TaTiCoIn (space group P4mm, No. 99), in the unit cell of HfTiCoIn by PBEsol+SOC → density of states within about 0.2 eV of the Fermi level 0.939 states/eV per atom, largest spin moment on one atom 0.836 μB, largest orbital moment on one atom, in size 0.053 μB
Cu2InGaS4 (space group I-42m, No. 121), at a pressure of 4.5 GPa by HSE06 → change in volume -6.402 %